Simulation summary

| formula | system | theory | remark | reaction energy for dissociation at 0 K [eV] |
|---|---|---|---|---|
| the gas-phase dissociation BCl(NH2)⁺ → BCl⁺ + NH2 | - | ωB97M-V//ωB97X-D3(BJ) | not checked against measurements | 7.23 |
| gas-phase Cl-loss channel [IrO2Cl]⁺ → [IrO2]⁺ + Cl | - | ωB97M-V//ωB97X-D3(BJ) | not checked against measurements | 3.45 |
| the gas-phase dissociation AsMe2(NHMe)⁺ → AsMe(NHMe) + CH3⁺ | - | ωB97M-V//ωB97X-D3(BJ) | not checked against measurements | 4.77 |
| gas-phase dissociation AlMe2(O2CH)⁺ → AlMe2⁺ + O2CH | - | ωB97M-V//ωB97X-D3(BJ) | not checked against measurements | 3.02 |
| gas-phase dissociation AlMeBr⁻ → AlBr⁻ + CH3 | - | ωB97M-V//ωB97X-D3(BJ) | not checked against measurements | 2.91 |
| gas-phase dissociation Hf(NH2)2(NMe2)⁺ → Hf(NH2)(NMe2)⁺ + NH2 | - | ωB97M-V//ωB97X-D3(BJ) | not checked against measurements | 4.80 |
| gas-phase reaction NbCl5(OH2)⁻ → NbCl5⁻ + H2O | - | ωB97M-V//ωB97X-D3(BJ) | not checked against measurements | 0.52 |
| gas-phase dissociation (SiMe2OMe)2O⁻ (in loosely held pieces) → CH3OSi(CH3)OSi(CH3)2OCH3⁻ + CH3 | parent molecule: 1,3-dimethoxytetramethyldisiloxane | ωB97M-V//ωB97X-D3(BJ) | not checked against measurements; the ion is at best metastable | 2.35 |
| gas-phase dissociation Zn(tBu)2⁻ → Zn(tBu)⁻ + tBu | - | ωB97M-V//ωB97X-D3(BJ) | not checked against measurements; the ion is at best metastable | 1.27 |
| the gas-phase dissociation Ni(PF3)⁺ → Ni⁺ + PF3 | - | ωB97M-V//ωB97X-D3(BJ) | not checked against measurements; unsure, as CCSD(T) disagrees; the double hybrid and the other functionals disagree | 1.63 |
| gas-phase dissociation InMe2(NEtMe)⁻ → InMe2⁻ + NEtMe | - | ωB97M-V//ωB97X-D3(BJ) | not checked against measurements | 1.75 |
| NH2⁺ formation by elimination of neutral WO(NH2) from gas-phase WO(NH2)2⁺ | - | ωB97M-V//ωB97X-D3(BJ) | not checked against measurements | 8.59 |
| gas-phase reaction Sn(OH)2⁻ → Sn(OH) + OH⁻ | - | ωB97M-V//ωB97X-D3(BJ) | not checked against measurements | 2.89 |
| unimolecular decomposition SOBr2⁻ → Br⁻ + SOBr in vacuum | - | ωB97M-V//ωB97X-D3(BJ) | not checked against measurements | 0.95 |
| the gas-phase dissociation CrOCl4⁺ (rearranged) → CrCl4 + O⁺ | - | ωB97M-V//ωB97X-D3(BJ) | not checked against measurements; the double hybrid and the other functionals disagree | 6.21 |
| cleavage of free YCl3(OH2)⁺ into YCl3 and H2O with the charge remaining on YCl3 | - | ωB97M-V//ωB97X-D3(BJ) | not checked against measurements | 1.76 |